| Compound | Symmetry | Case | Method | Remark | Result |
|---|---|---|---|---|---|
| MgPb2Se3 | P-3m1 | - | r²SCAN | - | lowest optical phonon at the zone centre (negative if imaginary) 46.44 cm⁻¹ |
| CdHgTe2 | P-4m2 | - | PBEsol | - | highest zone-centre vibration of the computed cell 147.1 cm⁻¹; energy of mixing from CdTe and HgTe in the F-43m structure 4.658 meV/atom |
| HfSn2S4Se2 | P-3m1 | - | rev-vdW-DF2 | - | calculated band gap 0.63 eV |
| CsAuF6 | R-3m | -0.5% biaxial strain in the (0001) plane | PET-MAD-S 1.6 (machine-learned potential) | - | energy relative to the unstrained cell 0.123 meV/atom; mean in-plane stress, positive in tension -0.209 GPa |
| tetragonal KN3 | - | -2% uniaxial strain along [100] | G0W0+BSE | - | binding energy of the lowest direct exciton 2.979 eV; refractive index at 589 nm with excitons 1.605 |
| YPt5Al2 | I4/mmm | - | r²SCAN | - | volume 15.8 Å³/atom |
| PbLaAuSeTe2 | Cmcm | - | r²SCAN | doubtful | mean electronic relative permittivity 13.75; long-wavelength refractive index (mean over directions) 3.708 |
| AgCu2InS4 | I-42m | - | PET-OMat-S (machine-learned potential) | - | lowest optical phonon at the zone centre (negative if imaginary) 65.29 cm⁻¹ |
| NaAlPo2 | I4/mcm | - | SCAN+rVV10 | - | hole mass (harmonic mean over directions) 0.389 m_e |
| Cd3ZnTe4 | P-43m | - | vdW-DF2 | doubtful: the gap is so narrow that the bands may be crossed or inverted | calculated smallest direct gap 0.117 eV |
| Cu3Ni | P6_3/mmc | - | PBEsol | - | energy of formation 0.02 eV/atom |
| MgPb3S4 | C2/m | - | HSE06 | - | volume 24.5 Å³/atom |
| KYLuF7 | Amm2 | - | PBEsol | - | mean electronic relative permittivity 2.196; long-wavelength refractive index (mean over directions) 1.482 |
| Ge3SnTe4 | I-42m | on the lattice of Cd3SnTe4 | LDA | - | density of states within about 0.2 eV of the Fermi level 0.311 states/eV per atom |
| ZrSe2I2 | C2/m | +2% biaxial strain in the (001) plane, other dimensions held | DD-r²SCANH | - | calculated band gap 2.43 eV |
| CaSnO3 | R-3 | -2% uniaxial strain along [11-20] | rigid-ion Morse (force field) | - | lowest optical phonon at the zone centre (negative if imaginary) 176.1 cm⁻¹ |